Simulation summary

We ran r²SCAN+rVV10 + harmonic transition-state theory on rescaled r²SCAN geometries and vibrations on Oᵢ diffusion in cubic PtAl₂ (Fm3̄m) (remark: not checked against measurements; the lowest interstitial has a host atom off its site, which may take a high barrier to reach; in the undisturbed crystal it would dissolve less, bind to vacancies more strongly and perhaps move faster; reaching this path from the most stable site may cost more) and found that its log10 of the diffusion coefficient in m²/s at 100 °C is -19.9, its log10 of the diffusion coefficient in m²/s at 400 °C is -14.5, its log10 of the diffusion coefficient in m²/s at 800 °C is -11.9, its Arrhenius activation energy E_a of diffusion at 400 °C is 0.91 eV and its base-10 logarithm of the Arrhenius prefactor for diffusion in m²/s at 400 °C is -7.7.